First-principles data

- LaMnNP (space group P4/nmm), spin polarisation off: PBEsol volume 14.4 Å³ per atom